- Nb-V-Ni compound Nb5VNi2 (space group P-4m2): optB88-vdW (remark: doubtful: it includes the strain energy of another functional's geometry) energy of mixing from V3Ni and Nb3Ni in the Pm-3n structure 26.61 meV/atom